{"compound": "monoclinic cesium titanium selenide CsTi5Se8", "space_group": "C2/m", "system": "Bi_{Se} defect (site 3 of 4), substitution level 1/16", "method": "DFT-HSE06", "remark": "doubtful: it includes the strain energy of another functional's geometry", "substitution energy [eV]": 2.49}
{"compound": "wolframite-type ScTaO4", "space_group": "P2/c", "system": "Re_{Ta} defect, substitution level 1/4", "method": "r²SCAN+D3(BJ)-ATM", "substitution energy [eV]": 5.95}